| Crystal | Case | Method | Remark | Quadrupole coupling C_Q of ¹⁷O [MHz] | Field-gradient asymmetry η |
|---|---|---|---|---|---|
| amorphous 2:1:3 indium-gallium-zinc oxide | O atom (bonded to 2 Ga and 2 Zn; 2.80 Å from the defect) at interstitial H (charge +1; as a hydroxyl; nearest metals Zn at 2.3 Å, In at 2.3 Å, Zn at 2.4 Å, Ga at 2.7 Å and Zn at 3.0 Å) | r2SCAN | such values missed their lab check; a learned potential made the glass | 2.33 | 0.50 |